Calculated properties

H_i in a-In-Ga-Zn-O (In:Ga:Zn = 3:1:2)
functional: DD-PBE0
remark: a learned potential made the glass; not checked against measurements; leaves out levels buried in the valence band; some of its traps are shallow in r2SCAN, and may ionise in a larger cell
standard deviation over sites of the filled Kohn-Sham defect level (charge -1, as a hydroxyl beside two trapped electrons): 0.39 eV

O-vacancy defect in an a-In-Zn-O film composition of In:Zn = 1:1 (atomic)
functional: DFT (r2SCAN)
remark: a learned potential made the glass; probably too shallow; leaves out levels buried in the valence band; some of its traps are shallow in r2SCAN, and may ionise in a larger cell
standard deviation across sites of the occupied Kohn–Sham defect state energy, in the 0 charge state: 0.26 eV

interstitial H in non-crystalline Ga-Zn oxide of metal ratio Ga:Zn = 5:1
functional: DD-PBE0
remark: a learned potential made the glass; not checked against measurements; leaves out levels buried in the valence band; some of its traps are shallow in r2SCAN, and may ionise in a larger cell
standard deviation over sites of the filled Kohn-Sham defect level (charge -1, as a hydroxyl beside two trapped electrons): 0.52 eV

interstitial H in amorphous In-Ga-Zn oxide (In:Ga:Zn = 1:1:4)
functional: DFT (r2SCAN)
remark: a learned potential made the glass; not checked against measurements; leaves out levels buried in the valence band; some of its traps are shallow in r2SCAN, and may ionise in a larger cell
standard deviation over sites of the filled Kohn-Sham defect level (charge -1, as a hydroxyl beside two trapped electrons): 0.37 eV

O-vacancy defect in an a-In-Ga-O film composition of In:Ga = 3:1 (atomic)
functional: HSE06 (relaxed in HSE06)
remark: a learned potential made the glass; probably too shallow; leaves out levels buried in the valence band; some of its traps are shallow in r2SCAN, and may ionise in a larger cell
standard deviation across sites of the occupied Kohn–Sham defect state energy, in the 0 charge state: 0.27 eV

interstitial H in non-crystalline In-Zn oxide of metal ratio In:Zn = 1:2
functional: DD-PBE0
remark: a learned potential made the glass; not checked against measurements; leaves out levels buried in the valence band; some of its traps are shallow in r2SCAN, and may ionise in a larger cell
standard deviation over sites of the filled Kohn-Sham defect level (charge -1, as a hydroxyl beside two trapped electrons): 0.45 eV

H_i in a-In-Ga-Zn-O (In:Ga:Zn = 4:2:3)
functional: DFT (r2SCAN)
remark: a learned potential made the glass; not checked against measurements; leaves out levels buried in the valence band; some of its traps are shallow in r2SCAN, and may ionise in a larger cell
standard deviation over sites of the filled Kohn-Sham defect level (charge -1, as a hydroxyl beside two trapped electrons): 0.33 eV

H_i in a-In-Ga-Zn-O (In:Ga:Zn = 2:3:1)
functional: DD-PBE0
remark: a learned potential made the glass; not checked against measurements; leaves out levels buried in the valence band; some of its traps are shallow in r2SCAN, and may ionise in a larger cell
standard deviation over sites of the filled Kohn-Sham defect level (charge -1, as a hydroxyl beside two trapped electrons): 0.61 eV

V_O filled by one H in amorphous In-Ga-O, In:Ga = 1:2
functional: DFT (r2SCAN)
remark: a learned potential made the glass; not checked against measurements; leaves out levels buried in the valence band; some of its traps are shallow in r2SCAN, and may ionise in a larger cell
standard deviation across sites of the occupied Kohn–Sham defect state energy, in the -1 charge state: 0.23 eV

O vacancy occupied by a single H atom in amorphous In-Ga-Zn-O (In:Ga:Zn = 1:4:1)
functional: HISS
remark: a learned potential made the glass; not checked against measurements; leaves out levels buried in the valence band; some of its traps are shallow in r2SCAN, and may ionise in a larger cell
standard deviation across sites of the occupied Kohn–Sham defect state energy, in the -1 charge state: 0.59 eV

O-vacancy defect in a-In-Ga-Zn-O of metal composition In:Ga:Zn = 2:1:3 (atomic)
functional: DFT (r2SCAN)
remark: a learned potential made the glass; probably too shallow; leaves out levels buried in the valence band; some of its traps are shallow in r2SCAN, and may ionise in a larger cell
standard deviation across sites of the occupied Kohn–Sham defect state energy, in the 0 charge state: 0.29 eV

an O vacancy holding one H in amorphous In-Sn-Zn oxide (In:Sn:Zn = 3:1:2)
functional: hybrid DFT (HSE06)
remark: a learned potential made the glass; not checked against measurements; leaves out levels buried in the valence band; some of its traps are shallow in r2SCAN, and may ionise in a larger cell
standard deviation across sites of the occupied Kohn–Sham defect state energy, in the -1 charge state: 0.29 eV

an O vacancy in amorphous InGaZnO4
functional: hybrid DFT (HSE06)
remark: a learned potential made the glass; probably too shallow; leaves out levels buried in the valence band; some of its traps are shallow in r2SCAN, and may ionise in a larger cell
standard deviation across sites of the occupied Kohn–Sham defect state energy, in the 0 charge state: 0.39 eV

O vacancy occupied by a single H atom in amorphous In-Ga-Zn-O (In:Ga:Zn = 3:2:1)
functional: DFT (r2SCAN)
remark: a learned potential made the glass; not checked against measurements; leaves out levels buried in the valence band; some of its traps are shallow in r2SCAN, and may ionise in a larger cell
standard deviation across sites of the occupied Kohn–Sham defect state energy, in the -1 charge state: 0.31 eV

interstitial H in non-crystalline In-Zn oxide of metal ratio In:Zn = 2:1
functional: hybrid DFT (HSE06)
remark: a learned potential made the glass; not checked against measurements; leaves out levels buried in the valence band; some of its traps are shallow in r2SCAN, and may ionise in a larger cell
standard deviation over sites of the filled Kohn-Sham defect level (charge -1, as a hydroxyl beside two trapped electrons): 0.41 eV

O-vacancy defect in a-In-Ga-Zn-O of metal composition In:Ga:Zn = 1:3:2 (atomic)
functional: DFT (r2SCAN)
remark: a learned potential made the glass; probably too shallow; leaves out levels buried in the valence band
standard deviation across sites of the occupied Kohn–Sham defect state energy, in the 0 charge state: 0.23 eV

O-vacancy defect in an a-Ga-Zn-O film composition of Ga:Zn = 1:5 (atomic)
functional: HISS
remark: a learned potential made the glass; leaves out levels buried in the valence band
standard deviation across sites of the occupied Kohn–Sham defect state energy, in the 0 charge state: 0.44 eV

interstitial H in amorphous In-Ga-Zn oxide (In:Ga:Zn = 4:1:1)
functional: HISS
remark: a learned potential made the glass; not checked against measurements; leaves out levels buried in the valence band; some of its traps are shallow in r2SCAN, and may ionise in a larger cell
standard deviation over sites of the filled Kohn-Sham defect level (charge -1, as a hydroxyl beside two trapped electrons): 0.51 eV

O vacancy occupied by a single H atom in amorphous In-Ga-Zn-O (In:Ga:Zn = 3:1:1)
functional: DFT (r2SCAN)
remark: a learned potential made the glass; not checked against measurements; leaves out levels buried in the valence band; some of its traps are shallow in r2SCAN, and may ionise in a larger cell
standard deviation across sites of the occupied Kohn–Sham defect state energy, in the -1 charge state: 0.26 eV

O vacancy in a-Ga₂O₃
functional: hybrid DFT (HSE06)
remark: a learned potential made the glass; probably too shallow; leaves out levels buried in the valence band
standard deviation across sites of the occupied Kohn–Sham defect state energy, in the 0 charge state: 0.37 eV

H_i in a-In-Ga-Zn-O (In:Ga:Zn = 2:1:2)
functional: DD-PBE0
remark: a learned potential made the glass; not checked against measurements; leaves out levels buried in the valence band; some of its traps are shallow in r2SCAN, and may ionise in a larger cell
standard deviation over sites of the filled Kohn-Sham defect level (charge -1, as a hydroxyl beside two trapped electrons): 0.45 eV

interstitial H in amorphous In-Ga-Zn oxide (In:Ga:Zn = 1:2:1)
functional: hybrid DFT (HSE06)
remark: a learned potential made the glass; not checked against measurements; leaves out levels buried in the valence band; some of its traps are shallow in r2SCAN, and may ionise in a larger cell
standard deviation over sites of the filled Kohn-Sham defect level (charge -1, as a hydroxyl beside two trapped electrons): 0.52 eV

interstitial H in amorphous Ga-Zn oxide (Ga:Zn = 1:1)
functional: hybrid DFT (HSE06)
remark: a learned potential made the glass; not checked against measurements; leaves out levels buried in the valence band; some of its traps are shallow in r2SCAN, and may ionise in a larger cell
standard deviation over sites of the filled Kohn-Sham defect level (charge -1, as a hydroxyl beside two trapped electrons): 0.39 eV

O-vacancy defect in an a-In-Zn-O film composition of In:Zn = 1:3 (atomic)
functional: hybrid DFT (HSE06)
remark: a learned potential made the glass; probably too shallow; leaves out levels buried in the valence band; some of its traps are shallow in r2SCAN, and may ionise in a larger cell
standard deviation across sites of the occupied Kohn–Sham defect state energy, in the 0 charge state: 0.32 eV